Simulation summary

Within r2SCAN+rVV10, an isolated Si atom on a single WSe2 layer is found to have a distance to the closest Se atom at the transition state for the easiest surface hop of 2.47 angstrom, a height above the topmost atom of the clean surface at the saddle point of the lowest-barrier hop of 1.90 angstrom, a Bader partial charge at the lowest-barrier hop's transition state of 0.44 e and an abs(ms) of the adatom from Hirshfeld partitioning, saddle point of the lowest-barrier hop of 0.20 μ_B.
Within one-shot HSE06 on r2SCAN+rVV10 orbitals and geometries, a free-standing rutile (P42/mnm) TiO2(001) slab with 10 cation layers (2×2 supercell of 84 Å², on each face 2 O sites each replaced by 2 Cl) (remark: not checked against measurements; one-shot gaps come out too wide in this compound; the k-mesh can miss a band edge) is found to have a depth of the bulk conduction band minimum below the mean vacuum level of the two faces of 4.99 eV.
an O vacancy holding one H in amorphous Sn-Zn oxide (Sn:Zn = 1:2) (mean over sites) was studied in DD-PBE0 (remark: a learned potential made the glass; not checked against measurements; leaves out levels buried in the valence band, so may be too shallow; some of its traps are shallow in r2SCAN, and may ionise in a larger cell), where its occupied Kohn–Sham defect level relative to the CBM, q = -1 equals -1.84 eV.
Within r2SCAN, an In atom (with a share of the trapped electrons; neighbours O at 2.06, 2.11 and 2.13 Å; nearest metal Ga at 2.64 Å; 5.34 Å from the defect) at interstitial H (charge -1; as a hydroxyl; nearest metals In at 2.5 Å, In at 2.7 Å, In at 2.7 Å, In at 2.7 Å and In at 2.8 Å) in amorphous In-Ga oxide (In:Ga = 2:1) (remark: not checked against measurements; a learned potential made the glass; metals trap two of the electrons, and in HSE06 such forms are almost never as stable as charge +1; includes a lasting rearrangement of the glass; without the cell's charged background, about 0.2 eV higher per unit of positive charge; with the core hole its sign may differ) is found to have an In 1s binding energy shift in the initial-state approximation, relative to the In mean in the pristine film of 0.46 eV and an In 1s binding energy shift in the initial-state approximation, relative to the same atom without the defect of 0.69 eV.